r2SCAN gives Mg2NiCr3S8 (R-3m, #166) a magnesium electric field gradient (Vzz) of -0.03 ×10²¹ V/m², a nickel electric field gradient (Vzz) of -1.07 ×10²¹ V/m², a (Vxx − Vyy)/Vzz at the Ni site of 0.00, an absolute value of the nuclear quadrupole coupling constant of nickel of 4.18 MHz, a highest ν_NQR(Ni) of 2.09 MHz and a chromium electric field gradient (Vzz) of -1.19 ×10²¹ V/m².

r2SCAN+rVV10 gives Cs2Ba2USe6 (C2/m, #12) an absolute value of the nuclear quadrupole coupling constant of barium of 34.9 MHz, a highest ν_NQR(Ba) of 17.7 MHz, a uranium electric field gradient (Vzz) of 1.25 ×10²¹ V/m² and a (Vxx − Vyy)/Vzz at the U site of 0.78.

HSE06 predicts that KPbFe2Br8 (C2/m, #12) has a theoretical VBM–CBM gap of 0.15 eV.

r2SCAN gives ScFe2Al10 (Cmcm, #63) a ⟨V_Bader⟩(Sc) of 12.0 Å³, a ⟨V_Bader⟩(Fe) of 30.3 Å³ and a ⟨V_Bader⟩(Al) of 12.1 Å³.